r2SCAN, against HSE06's band edges gives a Na substitutional on Zn (Na_{Zn}) in Sr₂ZnS₃ [Pnma] an acceptor energy level EA measured from the top of the valence band of 0.55 eV and a distance of the deepest charge transition level from the closer band edge of 0.55 eV.
r2SCAN, against HSE06's band edges gives K on Zn's site in CuZn2GaTe4 [I-42m] an acceptor energy level EA measured from the top of the valence band of 0.12 eV and a distance of the deepest charge transition level from the closer band edge of 0.12 eV.
a hydrogen-like model (on r2SCAN+rVV10's band mass) predicts that a F interstitial (Fᵢ) in HgGaSbTe [R3m] (remark: a hydrogen-like estimate) has an acceptor energy level EA measured from the top of the valence band of 0.02 eV and a distance of the deepest charge transition level from the closer band edge of 0.02 eV.
r2SCAN, against HSE06's band edges gives a P interstitial (Pᵢ) in alpha-Mg₂C₃ an acceptor energy level EA measured from the top of the valence band of 1.28 eV and a distance of the deepest charge transition level from the closer band edge of 1.14 eV.